We ran transition-state theory on optB88-vdW//r²SCAN+rVV10 on the reaction [C6H6N]* + Ru(cymene)(chd) → [C6H6N]Ru(cymene)* + chd (Ru(cymene)(chd) = (1,3-cyclohexadiene)(p-cymene)ruthenium) at a full inhibitor layer of aniline (bound by aniline → C6H6N* + ½ H2; 4.5 per nm²) on bare TiN(100) (1.78 nm² cell, gas at 10 Pa) (remark: not checked against measurements; from a constrained structure, not a true saddle; the final products' energy is unknown; with estimated vibrations) and found that its log10 of the site-normalized net reaction rate in s⁻¹ at 150 °C, with competing channels neglected is -69.2, its log10 of the site-normalized net reaction rate in s⁻¹ at 250 °C, with competing channels neglected is -56.5 and its log10 of the site-normalized net reaction rate in s⁻¹ at 350 °C, with competing channels neglected is -47.8.
We ran r²SCAN+rVV10 on the reaction HfCl4 → HfCl3* + Cl* at a full inhibitor layer of hexafluoroacetylacetone (enol) (bound by Hhfac + OH* → C5HO2F6* + H2O; 2.5 per nm²), less one molecule per cell, on a-HfO2 (6.7 OH/nm²) (supercell area of 1.19 nm²) (remark: one patch of a glass that a learned potential made; the reference layer relaxed to a lower form) and found that its Bader charge on the reacting O atom in the transition state is -1.40 e and its Bader charge on the reacting Cl atom in the transition state is -0.72 e.